Simulation summary

gas-phase dissociative ionization e⁻ + ZrCl2(OMe)2 → ZrCl2(OMe) + OCH3⁺ (rearranged) + 2 e⁻ | PBE0-D3(BJ)//ωB97X-D3(BJ) (remark: not checked against measurements) | thermochemical threshold at 0 K 12.12 eV
gas-phase EI fragmentation pathway W(OH)₂ + e⁻ → [W(OH)]⁺ + OH + 2e⁻ | B2GP-PLYP-D3(BJ)//ωB97X-D3(BJ) (remark: not checked against measurements; a ground state's spin is unsure) | thermochemical threshold at 0 K 12.86 eV
loss of F⁻ from CHF₂CHF₂ on gas-phase electron attachment to leave neutral CHF₂CHF, parent molecule: 1,1,2,2-tetrafluoroethane | r2SCAN-D4//ωB97X-D3(BJ) (remark: not checked against measurements) | thermochemical threshold at 0 K 1.63 eV
BFCl + F⁺ + 2e⁻ channel in the electron ionization of gas-phase BF₂Cl | ωB97M-V//ωB97X-D3(BJ) (remark: not checked against measurements) | thermochemical threshold at 0 K 24.71 eV
dissociative electron capture by gaseous RhCl(PF₃)₂ to form the RhCl(PF₃)⁻ anion and neutral PF₃ | ωB97M-V//ωB97X-D3(BJ) (remark: not checked against measurements) | thermochemical threshold at 0 K -1.21 eV
dissociative electron capture by Ni(N₂) in the gas phase to form Ni⁻ and N₂ | r2SCAN-D4//ωB97X-D3(BJ) (remark: not checked against measurements) | thermochemical threshold at 0 K -0.09 eV
gas-phase dissociative ionization e⁻ + c-C5HF7 → C5F7⁺ (SMILES FC1=[C]C(F)(F)C(F)(F)C1(F)F) (rearranged) + H + 2 e⁻, parent molecule: 1,3,3,4,4,5,5-heptafluorocyclopentene | B2GP-PLYP-D3(BJ)//ωB97X-D3(BJ) (remark: this method's mean absolute error is over its lab check's limit) | thermochemical threshold at 0 K 13.00 eV
gas-phase DI channel e⁻ + PbF₂ → 2e⁻ + PbF⁺ + F | r2SCAN-D4//ωB97X-D3(BJ) (remark: not checked against measurements) | thermochemical threshold at 0 K 12.08 eV
loss of Cl⁻ from GaCl₂(OH) on gas-phase electron attachment to leave neutral GaCl(OH) | PBE0-D3(BJ)//ωB97X-D3(BJ) (remark: not checked against measurements) | thermochemical threshold at 0 K 0.61 eV
the gas-phase dissociative ionization e⁻ + TaCl4(acac) → TaCl4 + acac⁺ (rearranged) + 2 e⁻, acac: acetylacetonato | PBE0-D3(BJ)//ωB97X-D3(BJ) (remark: not checked against measurements) | thermochemical threshold at 0 K 12.63 eV
gas-phase dissociative ionization e⁻ + PdCpF → PdF + Cp⁺ + 2 e⁻ | PBE0-D3(BJ)//ωB97X-D3(BJ) (remark: not checked against measurements; a ground state's spin is unsure) | thermochemical threshold at 0 K 10.53 eV
TeOF₂ + F⁺ + 2e⁻ channel in the electron ionization of gas-phase TeOF₃ | r2SCAN-D4//ωB97X-D3(BJ) (remark: not checked against measurements) | thermochemical threshold at 0 K 19.60 eV
Cl⁻ + NbF⁺ ion-pair channel of gas-phase NbFCl under electron impact | CCSD(T)//ωB97X-D3(BJ) (remark: not checked against measurements) | thermochemical threshold at 0 K 9.06 eV
gas-phase EI fragmentation pathway TaF₅(AsH₃) + e⁻ → [TaF₅]⁺ + AsH₃ + 2e⁻ | PBE0-D3(BJ)//ωB97X-D3(BJ) (remark: not checked against measurements) | thermochemical threshold at 0 K 13.71 eV
the gas-phase ion-pair formation e⁻ + WOCl → WCl⁺ + O⁻ + e⁻ | r2SCAN-D4//ωB97X-D3(BJ) (remark: not checked against measurements) | thermochemical threshold at 0 K 14.15 eV
gas-phase dissociative ionization e⁻ + InMe2(NSi2H6) → InMe2 + NSi2H6⁺ (rearranged) + 2 e⁻ | ωB97M-V//ωB97X-D3(BJ) (remark: not checked against measurements) | thermochemical threshold at 0 K 9.44 eV
gas-phase ion-pair formation e⁻ + InMe(Me-amd) → InMe⁺ + Me-amd⁻ + e⁻, Me-amd: N,N'-dimethylacetamidinato | r2SCAN-D4//ωB97X-D3(BJ) (remark: not checked against measurements) | thermochemical threshold at 0 K 7.66 eV
gas-phase dissociative ionization e⁻ + Me2S2 → CH3SS + CH3⁺ + 2 e⁻, parent molecule: dimethyl disulfide | r2SCAN-D4//ωB97X-D3(BJ) (remark: not checked against measurements) | thermochemical threshold at 0 K 12.32 eV
the gas-phase dissociative electron attachment e⁻ + Rh(allyl)3 → Rh(allyl)2⁻ + allyl | PBE0-D3(BJ)//ωB97X-D3(BJ) (remark: not checked against measurements) | thermochemical threshold at 0 K 0.53 eV
gas-phase dissociative ionization e⁻ + GaMe2(AsH3) → GaMe(AsH3) + CH3⁺ + 2 e⁻ | B2GP-PLYP-D3(BJ)//ωB97X-D3(BJ) (remark: not checked against measurements) | thermochemical threshold at 0 K 11.26 eV
F⁻ + InF₂(C₂H₄)⁺ ion-pair channel of gas-phase InF₃(C₂H₄) under electron impact | r2SCAN-D4//ωB97X-D3(BJ) (remark: not checked against measurements) | thermochemical threshold at 0 K 9.11 eV
gas-phase ion-pair formation e⁻ + Re(OMe) → Re⁺ + OCH3⁻ + e⁻ | ωB97M-V//ωB97X-D3(BJ) (remark: not checked against measurements; unsure, as CCSD(T) disagrees) | thermochemical threshold at 0 K 9.25 eV
the gas-phase dissociative ionization e⁻ + LaBr2(NH2) → LaBr2⁺ + NH2 + 2 e⁻ | PBE0-D3(BJ)//ωB97X-D3(BJ) (remark: not checked against measurements) | thermochemical threshold at 0 K 10.07 eV
Al(NH₂) + H⁺ + 2e⁻ channel in the electron ionization of gas-phase AlH(NH₂) | B2GP-PLYP-D3(BJ)//ωB97X-D3(BJ) (remark: not checked against measurements) | thermochemical threshold at 0 K 15.31 eV